DFT results

* nickel monoaluminide (NiAl) [Pm3̄m, no. 221], freestanding nanowire (growth direction [110], diameter 0.94 nm), 24 atoms per repeat, as Al12Ni12: DFT (r2SCAN) mean bond-length relaxation (d_relaxed − d_ideal)/d_ideal from the ideal cut -1.7 %, largest center-to-center distance between atoms across the nanowire 8.6 Å
* Co [P63/mmc], free-standing 0.46 nm diameter [2-1-10] nanowire, 4 atoms per repeat: DFT (PBEsol) mean bond-length relaxation (d_relaxed − d_ideal)/d_ideal from the ideal cut -3.6 %, largest center-to-center distance between atoms across the nanowire 3.2 Å